DFT results

DFT (PBEsol) run on bare Mo(110), band of the skeletal bend at CH bonded to two C and two Mo (mixed with the skeletal bend at CH bonded to two C and Mo; the lower in wavenumber of 2 such; one mode per cell) at the reacting site after the step C5H5* → C5H4* + H* (earlier: Cp is adsorbed alone), 1.1 nm² cell (remark: such values missed their lab check in r2SCAN+rVV10; the product may have lower forms) finished: harmonic wavenumber = 569 cm-1
r2SCAN+rVV10 run on Ge(100)-(2×1), with one SH and one H on each dimer, and every SH on the same side of the row, band of the Ge-S stretch of S bonded to Ge and Hf (mixed with the Hf-S stretch of S bonded to Ge and Hf; one mode per cell) at the reacting site after the step S-H* + HfCl4 → S-HfCl3* + HCl, 1.3 nm² cell (remark: the product may have lower forms) finished: harmonic wavenumber = 374 cm-1, harmonic wavenumber with D in place of H = 370 cm-1
rev-vdW-DF2 run on amorphous SiO2 with 4.1 OH per nm², band of the Si-O stretch of OH bonded to Si (the higher in wavenumber of 2 such; one mode per cell) at the reacting site before the step O-H* + O-HfBr3* → (O)2HfBr2* + HBr (earlier: HfBr4 binds at O-H and loses Br as HBr), 1.5 nm² cell (remark: such values missed their lab check in r2SCAN+rVV10; one small patch, and a learned potential made the glass) finished: harmonic wavenumber = 1031 cm-1
r2SCAN+rVV10 run on hydroxylated α-Al2O3(0001) slab bearing 15.3 bridging OH per square nanometer of surface, band of the antisymmetric C-H stretch of CH3 bonded to C (4 modes per cell) at the reacting site after the step Ru(dmbd)(CO)3 → Ru(dmbd)(CO)2* + CO (dmbd = 2,3-dimethylbutadiene), 1.4 nm² cell (remark: such values missed their lab check in r2SCAN+rVV10; the product may have lower forms) finished: harmonic wavenumber (intensity-weighted mean) = 3121 cm-1, anharmonic wavenumber (Morse estimate) = 2994 cm-1, harmonic wavenumber with D in place of H = 2311 cm-1
r2SCAN+rVV10 run on bare monoclinic ZrO2(-111), gain peak (mostly the antisymmetric deformation of CH3 bonded to N; the lower in wavenumber of 2 such) in the infrared difference spectrum (after less before, reacting groups only, field normal to the surface, 20 cm-1 line width) of the step SiMe3(NMe2) → SiMe3* + NMe2*, 1.3 nm² cell (remark: such values missed their lab check in r2SCAN+rVV10; the product may have lower forms) finished: harmonic wavenumber = 1509 cm-1
HSE06 at r2SCAN's lattice run on bixbyite O3Y2, Al dopant on an Y site (AlY), charge 0, C2 symmetry, local vibrational mode: the only one found about its light atoms, mostly of atoms other than the defect's Al (remark: its lab check passed, but had no case like this; may lie within the host's longitudinal optical band) finished: harmonic wavenumber = 631 cm-1
DFT (PBEsol) run on bare Si(100), with buckled dimers (p(2×2)), band of the Si-N stretch of N bonded to two C and Si (mixed with the symmetric N-C stretch of CH3 bonded to N; one mode per cell) at the reacting site after the step HfCp(NMe2)3 → Hf(C5H5)(NMe2)2* + NMe2*, 1.2 nm² cell (remark: the product may have lower forms) finished: harmonic wavenumber = 642 cm-1
r2SCAN+rVV10 run on amorphous Si3N4 with 4.3 NH2 and 4.3 NH per nm², band of the antisymmetric Si-C stretch of CH3 bonded to Si (mixed with the rock of CH3 bonded to Si; the lower in wavenumber of 2 such; 2 modes per cell) at the reacting site after the step N-H* + SiMe3(NMe2) → N-SiMe3* + HNMe2, 1.2 nm² cell (remark: such values missed their lab check in r2SCAN+rVV10; one small patch, and a learned potential made the glass; the product may have lower forms) finished: harmonic wavenumber (intensity-weighted mean) = 680 cm-1
DFT (PBEsol) run on uncovered Cu2O(111), band of the Cu-O stretch of O bonded to three Cu and Hf (mixed with the symmetric Hf-O stretch of O bonded to three Cu and Hf; the higher in wavenumber of 2 such; one mode per cell) at the reacting site after the step HfCl4 → HfCl3* + Cl*, 1.2 nm² cell (remark: such values missed their lab check in r2SCAN+rVV10; another termination may be more stable; the product may have lower forms) finished: harmonic wavenumber = 712 cm-1
RPBE at r2SCAN's lattice run on hafnium zirconium oxide HfZrO4 (Pc), Mg–N defect pair (MgHf–NO), polar orthorhombic phase, Hf and Zr in alternate (001) planes, charge -1, at a 3-fold site of O, C1 symmetry, local vibrational mode: the only one, mainly a stretch of O-N (remark: its lab check passed, but had no case like this; may lie within the host's longitudinal optical band) finished: harmonic wavenumber = 788 cm-1
DFT (PBEsol) run on bare Rh(111), band of the Si-H stretch of SiH bonded to three Rh (one mode per cell) at the reacting site before the step SiH3* → SiH2* + H* (earlier: SiH4 dissociates at its bond to H), 1.0 nm² cell (remark: such values missed their lab check in r2SCAN+rVV10; two H had left the Si atom beforehand, which the equation doesn't show) finished: harmonic wavenumber = 2100 cm-1
r2SCAN meta-GGA run on aluminum arsenide AlAs, C–Te defect pair (CAs–TeAs), charge 0, Cs symmetry, local vibrational mode: the 7th highest of 13 found about its light atoms, mostly of atoms other than the defect's C, in a phonon gap (remark: its lab check passed, but had no case like this; further local modes may be missing) finished: harmonic wavenumber = 312 cm-1
HSE06 at r2SCAN's lattice run on bixbyite In2O3 (Ia-3), Al–Si defect pair (AlIn–SiIn), charge +1, C1 symmetry, local vibrational mode: the highest of 8 found about its light atoms, mainly a stretch of O-Si (remark: its lab check passed, but had no case like this; the structure may be metastable in r2SCAN; the defect has a further local mode, which wasn't calculated) finished: harmonic wavenumber = 815 cm-1
DFT (PBEsol) run on a-InGaZnO4 with 6.9 surface OH sites per nm², band of the antisymmetric C-H stretch of CH3 bonded to Ga (2 modes per cell) at the reacting site after the step O-GaMe2* + H2O → O-GaMe(OH)* + CH4 (earlier: GaMe3 binds at O-H and loses Me as CH4), 1.2 nm² cell (remark: such values missed their lab check in r2SCAN+rVV10; one small patch, and a learned potential made the glass; the product may have lower forms) finished: harmonic wavenumber (intensity-weighted mean) = 3068 cm-1
rev-vdW-DF2 run on hydroxylated (-111) surface of monoclinic HfO2 with 2.3 terminal OH/nm² and 2.3 bridging OH/nm², band of the symmetric Si-Cl stretch of Cl bonded to Si (mixed with the Hf-O stretch of O bonded to Hf and Si; Si-Si stretch of Si bonded to three Cl and Si; the higher in wavenumber of 2 such; one mode per cell) at the reacting site after the step O-H* + Si2Cl6 → O-Si(SiCl3)Cl2* + HCl (SiCl3 = trichlorosilyl), 1.3 nm² cell (remark: such values missed their lab check in r2SCAN+rVV10; the product may have lower forms) finished: harmonic wavenumber = 509 cm-1
r2SCAN meta-GGA run on zincblende AsB, C–C defect pair (CAs–CAs), charge 0, Cs symmetry, local vibrational mode: the 10th highest of 12 found about its light atoms, in a phonon gap (remark: its lab check passed, but had no case like this; the structure may be metastable in r2SCAN; a nearby empty level may soften the modes too much; further local modes may be missing) finished: harmonic wavenumber = 406 cm-1, harmonic wavenumber (¹³C in place of ¹²C at both of the defect's C) = 399 cm-1
RPBE at r2SCAN's lattice run on cubic O3Sc2, Zr–H defect pair (Zr_Sc–H_i), charge 0, C1 symmetry, local vibrational mode: the highest of 3 finished: harmonic wavenumber (80-site cell, one k-point) = 1421 cm-1
DFT (PBEsol) run on saturated AlN(10-10) with one Al–NH2 bond per topmost Al and one N–H bond per topmost N, band of the Hf-N stretch of N bonded to two C and Hf (mixed with the rock of CH3 bonded to N; rock of CH3 bonded to C; one mode per cell) at the reacting site after the step N-H* + Hf(NEtMe)4 → N-Hf(NEtMe)3* + HNEtMe, 0.9 nm² cell (remark: the product may have lower forms) finished: harmonic wavenumber = 541 cm-1
r2SCAN meta-GGA run on ZnTe (F-43m), vacancy of Zn next to interstitial H, charge -1, C3v symmetry, local vibrational mode: the 2nd highest of 2, a bend or wag of H across its bond to Te, 2-fold degenerate finished: harmonic wavenumber = 386 cm-1, harmonic wavenumber (64-site cell, one k-point) = 403 cm-1, harmonic wavenumber (D in place of the defect's H) = 280 cm-1
r2SCAN+rVV10 run on uncovered TiN(100), band of the symmetric Si-C stretch of CH3 bonded to Si (one mode per cell) at the reacting site after the step SiMe3Cl → SiMe3* + Cl*, 1.2 nm² cell (remark: such values missed their lab check in r2SCAN+rVV10; the product may have lower forms) finished: harmonic wavenumber = 609 cm-1, harmonic wavenumber with D in place of H = 556 cm-1
rev-vdW-DF2 run on cubic (zinc-blende) ZnS(110) with H2S adsorbed two-thirds molecularly and one-third dissociatively as SH and H, at one molecule per surface Zn site, band of the wag of SH2 bonded to Zn (mixed with the rock of SH2 bonded to Zn; the higher in wavenumber of 2 such; one mode per cell) at the reacting site after the step S-H* + HfCl4 → S-HfCl3* + HCl, 1.2 nm² cell (remark: the product may have lower forms) finished: harmonic wavenumber = 536 cm-1
RPBE at r2SCAN's lattice run on gallium nitride GaN, As–P defect pair (AsN–PN), charge +1, C1 symmetry, local vibrational mode: the 2nd highest of 3, in a phonon gap (remark: its lab check passed, but had no case like this) finished: harmonic wavenumber = 465 cm-1
HSE06 hybrid DFT run on 2H-Se2W, P dopant on a Se site (PSe), 2H polytype, at the measured lattice, charge -1, C3v symmetry, local vibrational mode: the highest of 2 finished: harmonic wavenumber = 393 cm-1
r2SCAN meta-GGA run on zinc oxide ZnO, Ag–Li defect pair (Ag_Zn–Li_i), charge +1, Cs symmetry, local vibrational mode: the 3rd highest of 5, in a phonon gap (remark: its lab check passed, but had no case like this) finished: harmonic wavenumber = 359 cm-1